When BaCu₂GeS₄ (I4̄2m) is calculated with hybrid DFT (HSE06) (remark: doubtful: two programs disagree under PBEsol), the extinction coefficient at 589 nm is 0.000 and the refractive index at 193 nm is 2.608.

We ran DFT (r2SCAN) on In₄Al₂Sb₃As₃ (P4̄m2) ((001) biaxial strain, ε = +1.2%) (remark: doubtful) and found that its extinction coefficient at 589 nm is 0.933.

When In₃PAsSb (Pm) (uniaxial strain ∥ [100]: -3.6%) is calculated with hybrid DFT (HSE06) (remark: doubtful), the extinction coefficient at 589 nm is 0.732.